Calculated properties

| formula | space group | theory | result |
|---|---|---|---|
| trigonal Cs3LiHg2F9 | P-3m1 | r2SCAN meta-GGA | Fermi-level DOS including spin-orbit effects 0.18 per eV per atom |
| orthorhombic Ba2Zn3Bi4 | Cmce | r2SCAN+rVV10 | Fermi-level DOS including spin-orbit effects 0.27 per eV per atom |
| tetragonal AcMnOsGe2 | I-4m2 | r2SCAN meta-GGA | minimum manganese–germanium bond distance d_min 2.49 Å; minimum osmium–germanium bond distance d_min 2.49 Å; minimum actinium–germanium bond distance d_min 3.32 Å |
| tetragonal AcZnAl3 | I4mm | r2SCAN meta-GGA | minimum zinc–aluminum bond distance d_min 2.56 Å; minimum actinium–aluminum bond distance d_min 3.37 Å |